Calculated properties

## tetragonal Sc₃Ru₂Al in No. 123
PET-OMAD-S (machine-learned potential) results
volume: 16.9 Å³ per atom

## tetragonal Sr₂In₂O₅ in No. 121
r²SCAN results
energy of formation: -2.27 eV per atom

## triclinic copper(II) metavanadate in No. 2
PBEsol results
remark: without LO-TO splitting
top optical phonon: 943 cm⁻¹

## cubic Au₄Mg₃In₅ in No. 215
HSE06 results
density of states within about 0.4 eV of the Fermi level: 0.329 states/eV per atom

## tetragonal K₄H₃F in No. 139
r²SCAN results
static permittivity: 6.9

## tetragonal V₂Ru₃In in No. 123
r2SCAN+rVV10 results
density of states within about 0.2 eV of the Fermi level: 0.988 states/eV per atom

## trigonal Pd₃AgCu₂ in No. 164
HSE06 results
energy of formation: -0.15 eV per atom

## Sr3NF3 in P21/m
HISS+SOC results
calculated band gap: 3.14 eV